Computed values

| Compound | Symmetry | System | Method | Remark | Result |
|---|---|---|---|---|---|
| GaSb (F-43m) with Ge on 6.25% of the Ga sites (1.1×10²¹ cm⁻³) | - | periodic array of neutral dopants, at the undoped r2SCAN+rVV10 lattice, no spin-orbit coupling | HSE06 on r2SCAN geometries | this method missed its lab check | theoretical change in Eg with doping (host-like valence edge to host-like conduction edge) -0.268 eV |
| clausthalite (lead(II) selenide) | - | Mg(i) defect | DFT-HSE06 | a further charge may be stable; a lower state may be missing; this method missed its lab check | highest stable charge state 2 e; lowest stable charge state 0.00 e |
| amorphous Ga-Zn oxide (Ga:Zn = 1:5) | - | O atom (bonded to 4 Zn; 2.49 Å from the defect) at an O vacancy holding one H (charge +1; as H on metal; the missing O was bonded to 1 Ga and 2 Zn; nearest metals Zn at 1.7 Å, Zn at 1.8 Å, Ga at 2.9 Å, Zn at 3.0 Å and Zn at 3.5 Å) | DFT-r2SCAN | not checked against measurements; a learned potential made the glass; without the cell's charged background, about 0.2 eV higher per unit of positive charge; with the core hole its sign may differ | initial-state chemical shift of the O 1s binding energy from its mean in the defect-free film -0.30 eV; initial-state ΔBE(O 1s) vs. the same atom without the defect 0.16 eV |
| beta-ZrF4 (100) | - | reaction Zr* + 4 F* + 4 iPrOH(g) → Zr vacancy + Zr(OiPr)4(g) + 4 HF(g) at a top Zr atom (originally bonded to 6 F), 1.54 nm² supercell | r2SCAN+rVV10 | this method missed its lab check on which materials etch | overall reaction energy per removed atom 5.29 eV |
| monoclinic hafnium dioxide | #14 | Al(Hf)-Lu(Hf) complex, charge -1, spin 1/2, about C1 symmetry, nucleus: Hf with 7 O at 2.02 to 2.30 Å, 2.14 Å from the atom with the most spin | DD-PBE0 on HSE06 geometries | this charge is never the stable one | net unpaired spin inside the atomic Voronoi polyhedron -0.016 electrons |
| the aqueous cleavage of the Si-H bond of SiH2(NH2)-H (a cluster model of hydrogen-rich nitride or polysilazane) by water | - | 3 further explicit waters, in pure water, associative path | ωB97M-V/C-PCM//B3LYP-D4 | this method missed its lab check | ΔG of the reactant complex vs. separated reactants (25 °C) 19.0 kJ mol⁻¹; Gibbs free energy of the first transition state (Si-O bond formation and 4 H transfers) relative to the separated reactants at 25 °C 73.8 kJ mol⁻¹; ΔG of the adduct intermediate with respect to the separate reactants at 25 °C -11.0 kJ mol⁻¹; ΔG(TS2) vs. separated reactants (Si-H breaks, 2 H transfers, 25 °C) 93.1 kJ mol⁻¹; Gibbs free energy change from the separated reactants to the product complex at 25 °C -94.4 kJ mol⁻¹ |
| sulfur-substituted monoclinic HfO2, space group P21/c, with S on 6.25% of anion sites | - | no external stress, supercell composition Hf32O60S4 | DFT-PBEsol | not checked against measurements | ΔE relative to the polar Pca2_1 phase -75.0 meV per formula unit |
| reaction [CH3][N]1[SiH]2[N]([CH3])[C]12[CH3]* → cyclo[C(CH3)N(CH3)SiHN(CH3)]* on Co(0001) | - | - | RPBE//rev-vdW-DF2 | not checked against measurements | ΔrE for separately adsorbed species 1.20 eV |
| amorphous Ga-Zn-O with Ga:Zn = 1:1 | - | Zn atom (neighbours O at 1.95, 1.99, 2.11 and 2.26 Å; nearest metal Ga at 3.04 Å; 3.37 Å from the defect) at an O vacancy (charge +2; the missing O was bonded to 2 Ga and 2 Zn; nearest metals Ga at 1.8 Å, Ga at 2.0 Å, Zn at 2.1 Å, Zn at 2.6 Å and Zn at 3.4 Å) | DFT-r2SCAN | such values missed their lab check; a learned potential made the glass; the sign means little, as η is near 1 | C_Q(⁶⁷Zn) -28.9 MHz; η (EFG) 0.97 |
| MgZnO2 (Pmc21) with Sb on 12.5% of the Zn sites (2.6×10²¹ cm⁻³) | - | ordered alloy, periodic array of neutral dopants, at the undoped r2SCAN lattice, site symmetry m, no spin-orbit coupling | TASK on r2SCAN geometries | not checked against measurements; the host is distorted throughout the cell; another form is close in energy, and other methods may prefer it; one dopant per cell can't show mixed charge states | number of free carriers per dopant atom in the host bands 0.00 |
| InAlP2 (P-4m2) with Sn on 12.5% of the Al sites (1.4×10²¹ cm⁻³) | - | ordered alloy, periodic array of neutral dopants, at the undoped r2SCAN lattice, no spin-orbit coupling | TASK on r2SCAN geometries | not checked against measurements; its carriers are neither clearly free nor bound | theoretical band center of the majority-spin Sn s states within the gap relative to E_VBM 2.12 eV; theoretical lowest energy of the majority-spin Sn s-like state in the forbidden gap, measured from the valence-band maximum 1.94 eV; theoretical top of the majority-spin Sn s level in the gap above the valence band edge 2.23 eV; filling of the majority-spin Sn s level in the gap 99 %; percentage of the majority-spin Sn s in-gap level residing on the Sn atom 29 % |
| Sb diffusing along the Σ11 (113)[1-10] STGB of fcc Rh | - | - | RPBE | the same calculation in r2SCAN missed its lab check | solute segregation energy from the preferred site in bulk rhodium (negative for binding) -0.30 eV |
| amorphous In-Ga-Zn-O (In:Ga:Zn = 2:1:3) | - | Zn atom (neighbours O at 1.98, 2.00, 2.08 and 2.14 Å; H at 1.87 Å; nearest metal In at 2.92 Å; 1.86 Å from the defect) at interstitial H (charge -1; as H on metal; nearest metals Zn at 1.9 Å, In at 1.9 Å, Zn at 2.1 Å, Zn at 2.2 Å and In at 3.4 Å) | LAK on r2SCAN geometries | such values missed their lab check; a learned potential made the glass; usually not the lowest form at this charge; includes a lasting rearrangement of the glass | C_Q(⁶⁷Zn) -16.0 MHz; η (EFG) 0.56 |
| Zr segregant at the Ta-terminated Rh(111)/WC-type TaN(0001) coincidence interface | - | one solute atom per 1.00 nm², with TaN strained 1.5% and 1.5% to fit a 16:13 surface-cell match at 13.9° rotation | RPBE | the same calculation in r2SCAN missed its lab check; an idealized interface, with no sites tried inside the TaN; the conductor would break within itself first | change in Griffith work of interfacial separation per solute atom (Rice-Wang, negative if embrittling), solute on the TaN fracture surface 2.00 eV |
| hydroxylated α-cristobalite SiO2(101) (single silanols, 4.9 OH/nm²) | - | reaction O-Sn(iPr)(NMe2)2* + NH3 → O-Sn(iPr)(NH2)(NMe2)* + HNMe2 (co-reactant's ligand exchange; following O-H* + Sn(iPr)(NMe2)3 → O-Sn(iPr)(NMe2)2* + HNMe2; the grafted Sn is bonded to one O of the surface), cell area 1.63 nm² | RPBE//r2SCAN+rVV10 | not checked against measurements | initial-state adsorption energy ΔE_ads (negative if energetically favourable) -0.31 eV; net energy change from isolated reactants to isolated products -0.30 eV; reaction energy ΔE at the best site sampled, with reactants and products at infinite separation -0.45 eV; ΔE (separated reactants → adsorbed products, before desorption) -0.25 eV; desorption energy E_des of the gaseous product -0.05 eV |
| the aqueous cleavage of the Hf-O bond of Hf(OH)3-OAl(OH)2(H2O) (a cluster model of doped or mixed HfO2) by OH⁻ | - | 3 further explicit waters, etchant at 1 mol/L, hydrolysis | ωB97M-V/C-PCM//B3LYP-D4 | this method missed its lab check; includes the metal's uptake of water; the metal may hold too few waters; forms with a further bridge, which can be much lower, were left out | Gibbs free energy of activation for Hf–O bond cleavage at 25 °C relative to the separated reactants -107.9 kJ mol⁻¹ |
| cubic yttrium(III) oxide | #206 | Ge(Y)-H(i) complex, charge 0, C1 symmetry, local vibrational mode: the highest of 3, mainly a stretch of O-H | PBEsol at r2SCAN's lattice | rough, as the stretch pulls hard on its neighbours | ω_harm 2911 1/cm |
| β-silicon nitride | #176 | C(Si)-Ti(Si) complex, charge +1, spin 1/2, about C1 symmetry, nucleus: N with 3 Si at 1.74 to 1.75 Å, 2.81 Å from the atom with the most spin | DFT-HSE06 | - | local p-channel spin population (PAW-sphere projection) 0.042 electrons |
| 4H-SiC (P63mc) doped with titanium to 3.0×10²¹ cm⁻³ (6.25% of the carbon sites) | - | ordered neutral k-site dopants, 4 Si neighbors, undoped-host lattice (r2SCAN), site sym. m, w/o SOC | DFT-r2SCAN | not checked against measurements; the structure may be peculiar to so small a cell | ΔE_VBM (doped minus undoped, host cores aligned) -0.270 eV; remaining spectral weight at the top of the valence band 72 %; Ti-projected weight of the valence-band edge 2.6 % |
| reaction Ir(EtCp)(chd)* → Ir(cyclo[CH2CHCHCHCHCH])(EtCp)* + H* on Ir(211) precovered with 7.7 CO per nm² | - | 1.82 nm² cell, chd: 1,3-cyclohexadiene | rev-vdW-DF2 | - | transition-state C–H bond length for the bond being broken 1.50 angstrom; magnitude of the imaginary frequency at the transition state in the rigid-slab approximation 830 1/cm; Q_ads^TS (Bader, net) 0.28 e; ΔZPE‡ (forward) -0.10 eV |
| amorphous In-Ga-Zn oxide (In:Ga:Zn = 5:1:3) | - | Zn atom (bonded to 4 O; 3.35 Å from the defect) at an O vacancy with one H 3.0 Å away (charge -1; as H on metal; the missing O was bonded to 1 Ga and 2 Zn; the metals nearest to the vacant site are Ga at 1.6 Å, Zn at 1.7 Å, Zn at 2.0 Å, Zn at 3.0 Å and Zn at 3.2 Å) | LAK on r2SCAN geometries | such values missed their lab check; a learned potential made the glass; it may ionize in a larger cell; metals trap two of the electrons, and in HSE06 such forms are almost never as stable as charge +1 | C_Q(⁶⁷Zn) 17.2 MHz |
| an O vacancy near the interface of SiO2 on the polar faces of 4H-SiC (model 3) | - | 0.8 Å into the amorphous SiO2 from interface 1, the Si face, (0001), of 4H-SiC against SiO2, at a site bonded to 2 Si | HISS | one site in one model; one charge is only metastable; the same calculation in HSE06 missed its lab check | thermodynamic transition level ε(+1/0) relative to the 4H-SiC valence band maximum -0.85 eV |
| tungsten on the hafnium site near the a-HfO2/1L-WSe2 interface | - | layer: amorphous HfO2, distance from interface 1: 1.8 Å, bonded atoms: 5 O | HSE06+D3(BJ) | one site in one model; includes a wider rearrangement of the stack; this method missed its lab check | Et − EV (+2/+1, ML WSe2) 0.48 eV; (+2/+1) transition level below the conduction band minimum of monolayer WSe2 1.27 eV; Fermi level above the amorphous HfO2 VBM at which charge states +2 and +1 have equal formation energy 2.84 eV; trap level (+2/+1) below EC of a-HfO2 2.72 eV; Et − EV (+1/0, ML WSe2) 1.41 eV; (+1/0) transition level below the conduction band minimum of monolayer WSe2 0.34 eV |
| galena (lead sulphide) | - | Cr(i) defect | DD-RSH-CAM | a lower state may be missing; this method missed its lab check on levels | zero-phonon line for hole capture in charge state +1 0.44 eV; Franck–Condon shift for hole capture at charge +1 0.35 eV; average vibrational quantum for hole capture by a center of charge +1 21 meV; lower bound on the HR factor for hole capture at charge +1 16.9; classical hole capture barrier from the configuration coordinate diagram (initial charge +1) 0.01 eV |
| gas-phase ion-pair formation e⁻ + HfCl3(NMe2) → HfCl3⁻ + NMe2⁺ (rearranged) + e⁻ | - | - | PBE0-D3(BJ)//ωB97X-D3(BJ) | not checked against measurements | 0 K thermochemical threshold energy 8.79 eV |
| Ge4Se3S | P-1 | Si on S's site, an ordered alloy | r2SCAN+rVV10 with HSE06 band edges | - | (0/2-) charge transition level above the VBM 0.52 eV; (0/2-) charge transition level below the CBM 0.93 eV |
| zirconium disilicide | #63 | O(i) migration, highest saddle point for diffusion in the (010) plane, O coordinated by 2 Si and 1 Zr | DFT-r2SCAN | - | d_min(O-Si) 1.65 angstrom; d_min(O-Zr) 2.10 angstrom; shortest distance from O to any Si site of the undistorted host lattice 1.09 angstrom; jump length of O 1.34 angstrom |
| Al(CH3CH(CH2)CH3)3 adsorbed on Al/Ni-terminated NiAl(110) precovered with 1.8 PF3 per nm² | - | supercell area of 1.64 nm² | RPBE//rev-vdW-DF2 | the same calculation in rev-vdW-DF2 missed its lab check on clean surfaces; an adsorbed state may be short-lived | adsorption energy ΔE_ads (exothermic negative) 0.66 eV |
| rutile stannic oxide | - | Ru(Sn) defect, charge +1, spin 3/2, about D2h symmetry, nucleus: O with 1 Ru at 1.95 Å and 2 Sn at 2.11 to 2.13 Å, 1.95 Å from the atom with the most spin, mean of 4 alike | DD-PBE0 on HSE06 geometries | - | Fermi contact hyperfine coupling a_iso of ¹⁷O -3.38 MHz; anisotropic ¹⁷O hyperfine coupling constant b (A∥ = a + 2b) -5.21 MHz; CQ(¹⁷O) 5.95 MHz; net unpaired spin inside the atomic Voronoi polyhedron 0.129 electrons |
| Cr segregated to the (21-31) twin boundary of hcp Ru | - | one segregated atom for every 0.93 nm² of boundary | DFT-r2SCAN | only its sign was checked against measurements; the host has moments that may be an artifact | solute-induced change in the work of separation per solute atom in the Rice-Wang model, lowest-energy site on either fracture surface (negative = embrittling) -0.45 eV; segregation-induced change in ideal work of fracture per unit area, solute at its most stable site on either fracture surface -0.08 J/m² |
| H interstitial near the amorphous Y2O3/amorphous SiO2 interface | - | d = 3.9 Å from interface 1 into a-SiO2, bonding: 1 O (q = +1), 1 Si (q = -1) | DFT-HSE06 | one site in one model; a metastable level; this method missed its lab check | Fermi level above the amorphous Y2O3 VBM at which charge states +1 and 0 have equal formation energy 3.83 eV; trap level (+1/0) below EC of a-Y2O3 1.33 eV; Fermi level above the amorphous SiO2 VBM at which charge states +1 and 0 have equal formation energy 5.25 eV; trap level (+1/0) below EC of a-SiO2 2.22 eV |
| Si(100)-(2×1):H with one H per dimer Si atom | - | one impact of a neutral 5 eV H atom, polar angle 0°, aim 0.1 Å from highest Si, trajectory clearing H at 1.4 Å above the top by 0.58 Å and Si at the top by 0.10 Å, T_slab = 0 K, at F_max on the projectile | PBEsol on r2SCAN geometries | not checked against measurements; one trajectory, not a mean | potential energy U, with U = 0 for the slab at rest and the projectile infinitely far away 2.44 eV |